Simulation summary

Within HSE06 (partly with r2SCAN force constants) + T-matrix and Boltzmann transport, Na on C's site in 3C-SiC [F-43m] (charge +2, 1 unpaired electron, Na relaxed off the site, no free-carrier scattering, 1e20 defects/cm³) (remark: the same calculation in r2SCAN missed its lab check on dopants that give free carriers; the defect's scattering is probably a little low; leaves out scattering by the defect's spin or reorientation; from a small supercell, whose images affect the defect strongly; rough, as an atom is too loosely held to be harmonic) is found to have a suppression of the phonon thermal conductivity at 300 K of 66 % and a thermal resistivity increment ΔW (300 K) of 3.6 m K/kW.
Within r2SCAN + T-matrix and Boltzmann transport, interstitial C in α-Al2O3 [R-3c] (charge -2, no free-carrier scattering, 1e20 defects/cm³, averaged over directions) (remark: this method missed its lab check on dopants that give free carriers; the defect's scattering is probably a little low) is found to have a suppression of the phonon thermal conductivity at 300 K of 30 % and a thermal resistivity increment ΔW (300 K) of 11 m K/kW.